[r2SCAN+rVV10] hydroxylated α-cristobalite SiO₂(101) (single silanols, 4.9 OH/nm²), W atom (in Cl4W; bonded to 4 Cl, and to O of the surface) of the adsorbed product of the step O-H* + WCl5 → O-WCl4* + HCl, coverage = 0.61/nm2 (remark: the product may have lower forms): shortest W–Cl bond = 2.25 Å, largest bond length d(W–Cl) = 2.39 Å, W–O bond length to the surface = 1.80 Å, vertical distance above the highest heavy atom of the adsorbate-free surface = 1.4 Å